crystal	symmetry	case	functional	result
In2Al3As5	Cm	(010) surface, 6.2 Å film	DFT-PBEsol	electron affinity χ 4.90 eV
CdMg2ZnTe4	Pmm2	-	SCAN	computed band gap 1.87 eV